Simulation summary

[HSE12s+SOC] In7Te (Fm-3m), -0.8% uniaxial strain along [111] (remark: doubtful): density of states N(E) averaged over approximately EF ± 0.2 eV = 0.406 states/eV per atom
[revTPSS] TiCo2Si6 (P-3m1), ε_biax = -2% in the (11-20) plane: density of states N(E) averaged over approximately EF ± 0.2 eV = 0.354 states/eV per atom